DFT results

Task: estimate the r2SCAN result for a defect pair of a phosphorus atom occupying a nitrogen lattice site and a beryllium atom occupying a gallium lattice site in wurtzite gallium nitride (charge 0, Cs symmetry, atom: the defect's Be, with 3 N and 1 P as neighbours).
Answer: single-atom (Einstein) wavenumber (stiffest axis, with all other atoms held) 594 cm-1, single-atom (Einstein) wavenumber (middle axis, with all other atoms held) 583 cm-1 and single-atom (Einstein) wavenumber (softest axis, with all other atoms held) 547 cm-1

Q: What does r²SCAN+rVV10 give for a single Au adatom on a free-standing WSe₂ (2H) monolayer at 2% biaxial compression (remark: not checked against measurements)?
A: The binding energy of the free neutral atom to the sheet (positive if bound) is 0.94 eV.

Task: estimate the PBEsol on HSE06 geometries result for a defect pair of the copper interstitial and a tin atom occupying a hafnium lattice site in monoclinic hafnium oxide [P2₁/c] (charge +2, spin 1/2, about C1 symmetry, nucleus: Cu with 4 O at 1.90 to 1.93 Å, 1 Sn at 2.53 Å and 1 Hf at 2.56 Å, part of the defect and with the most spin) (remark: transition-metal guests' couplings missed their lab check; much of the isotropic part may be the PAW potential's error; the orbital term is left out, and may be large).
Answer: isotropic ⁶³Cu hyperfine coupling a -236 MHz

Task: estimate the HSE06 result for a Si vacancy near the interface in a HfO₂/SiO₂/Si₀.₇₅Ge₀.₂₅(001) stack, Si₀.₇₅Ge₀.₂₅ strained to Si (depth 3.1 Å into Si₀.₇₅Ge₀.₂₅ from interface 4 (bottom Si₀.₇₅Ge₀.₂₅(001)/SiO₂ interface), bonded to 2 Ge and 2 Si) (remark: one site in one model).
Answer: net spin moment (charge state -1) 1 μB, shortest distance across the vacancy, Si-Ge (charge state -1) 2.91 Å and largest Hirshfeld spin of one atom, on Si (charge state -1) 0.36 μB

Task: estimate the harmonic transition-state theory on RPBE//rev-vdW-DF2 result for the decomposition of chemisorbed or physisorbed Hf(NH₃)I₂ to surface-bound Hf(NH₂)I₂ and H on Hf/N-terminated HfN(100) (remark: the barrier may be too low, as DFT didn't follow the whole path).
Answer: log10 of the forward rate constant in s⁻¹ (200 °C) 7.1, log10 of the forward rate constant in s⁻¹ (300 °C) 8.0, log10 of the forward rate constant in s⁻¹ (400 °C) 8.7 and log10 of the backward rate constant in s⁻¹ (300 °C, per site at unit coverages) -2.5

Task: estimate the ωB97M-V//ωB97X-D3(BJ) result for the gas-phase ion-pair formation e⁻ + VEt3(OH) → VEt3⁺ (rearranged) + OH⁻ + e⁻ (remark: not checked against measurements).
Answer: thermochemical threshold energy at 0 K 8.90 eV

Q: What does r2SCAN give for a defect pair of a phosphorus vacancy defect and a nitrogen atom occupying a phosphorus lattice site in 3C-gallium phosphide (net charge -1 e) (remark: such values missed their lab check, which had only other elements; one k-point can split like atoms by about 0.3 eV)?
A: The initial-state Ga 2p binding-energy shift from the perfect crystal (one atom 0.9 Å from the defect's centre) is 0.29 eV, the initial-state Ga 2p binding-energy shift from the perfect crystal (one atom 2.5 Å from the defect's centre) is 0.20 eV, the initial-state Ga 2p binding-energy shift from the perfect crystal (one atom 2.7 Å from the defect's centre) is 0.12 eV, the initial-state Ga 2p binding-energy shift from the perfect crystal (one atom 2.9 Å from the defect's centre) is -0.03 eV, the initial-state Ga 2p binding-energy shift from the perfect crystal (one atom 3.0 Å from the defect's centre) is 0.18 eV and the initial-state P 2p binding-energy shift from the perfect crystal (one atom 3.0 Å from the defect's centre) is -0.15 eV.

Q: What does HSEsol give for a defect pair of a phosphorus atom occupying a silicon lattice site and a boron atom occupying a silicon lattice site in HfSiO₄ (hafnium silicate) [I4₁/amd] (most stable configuration of each charge state) (remark: the pair may not be bound; not checked against measurements)?
A: The transition level above valence band (0/-2) is 6.08 eV, the pressure coefficient of the transition level's height above the valence band (0/-2) is 23 meV/GPa and the pressure coefficient of the transition level's depth below the conduction band (0/-2) is 0 meV/GPa.

Q: What does LAK on r²SCAN geometries give for a Zn atom (bonded to 4 O at 1.96 to 2.06 Å) (the 3rd highest in coupling of 3 such) in a-Ga-Zn-O (cation ratio Ga:Zn = 1:5) (defect-free quenched configuration #4) (remark: such values missed their lab check; a learned potential made the glass)?
A: The quadrupole coupling C_Q of ⁶⁷Zn is 12.7 MHz.

Q: What does harmonic transition-state theory on RPBE//rev-vdW-DF2 give for the splitting of surface-bound OH into adsorbed hydrogen and oxygen atoms on Rh(100)?
A: The log10 of the forward rate constant in s⁻¹ (200 °C) is 4.6, the log10 of the forward rate constant in s⁻¹ (300 °C) is 6.1, the log10 of the forward rate constant in s⁻¹ (400 °C) is 7.1 and the log10 of the backward rate constant in s⁻¹ (300 °C, per site at unit coverages) is 6.1.

Q: What does LDA give for perovskite (BaZrO₃)_8 containing 1 Ba-site Na and 1 O-site F (lowest-energy configuration found, zero stress, Amm2, pseudocubic axes a ≤ b ≤ c, single domain at 0 K, clamped strain) (remark: the same calculation in r2SCAN+rVV10 missed its lab check; a very soft mode makes the permittivity uncertain along one axis; its symmetry isn't settled)?
A: The lowest principal static permittivity is 48.8, the middle principal static permittivity is 53.1 and the lower bound on the highest principal static permittivity is 72.

Q: What does LAK ΔSCF on r²SCAN geometries give for the nearest metal to an H on metal at an O vacancy holding two H (charge 0) in amorphous phase of In-Ga-Zn-O with 1:3:6 cation stoichiometry (remark: not checked against measurements; a learned potential made the glass)?
A: The core-level Zn 2p binding-energy shift (relative to its element's mean in the defect-free film, mean over 7 sites where that is Zn) is 0.44 eV, the core-level Zn 2p binding-energy shift (relative to its element's mean in the defect-free film, lowest of 7 sites where that is Zn) is 0.12 eV, the core-level Zn 2p binding-energy shift (relative to its element's mean in the defect-free film, highest of 7 sites where that is Zn) is 0.88 eV and the scatter (1σ) of the core-level Zn 2p binding-energy shift (over 7 sites where that is Zn) is 0.31 eV.